Computed values

1. interstitial O near the interface of Al2SiO5 on GaN(0001), 0.0 Å into the amorphous Al2SiO5 from interface 2, the N face, (000-1), of GaN against Al2SiO5, bonded to 1 Al + 3 Ga at charge +2, bonded to 1 Ga + 2 Si at charge -2: HISS (remark: one site in one model; shallow levels aren't counted; includes a wider rearrangement of the stack; the defect moves or rebonds away from this site; its depth differs with its charge) energetically favoured charge state with EF at the top of the GaN valence band 2 e, stable charge state for the Fermi level at the GaN conduction band minimum -2 e
2. N_O substitutional defect near the Al2O3/GaN(0001) interface, GaN(000-1)/a-Al2O3, N face, interface 2, 4.6 Å into a-Al2O3, site coordinated by 3 Al: HISS (remark: one site in one model; shallow levels aren't counted) energetically favoured charge state with EF at the top of the GaN valence band 1 e, stable charge state for the Fermi level at the GaN conduction band minimum -1 e
3. near-interface V_Al in a pseudomorphic Al0.5Ga0.5N/GaN(0001) heterostructure, d = 6.0 Å into Al0.5Ga0.5N from interface 2, (000-1) N-face of GaN abutting Al0.5Ga0.5N, NN: 4 N: r2SCAN (remark: one site in one model; shallow levels aren't counted) energetically favoured charge state with EF at the top of the GaN valence band 0.00 e, stable charge state for the Fermi level at the GaN conduction band minimum -3 e
4. Ga vacancy near the SiO2 interface on both polar faces of GaN, depth 5.9 Å in GaN, interface 1 = Ga-polar (0001) GaN meeting SiO2, 4 N nearest neighbours: r2SCAN (remark: one site in one model; shallow levels aren't counted; the defect moves or rebonds away from this site) energetically favoured charge state with EF at the top of the GaN valence band 3 e, stable charge state for the Fermi level at the GaN conduction band minimum -3 e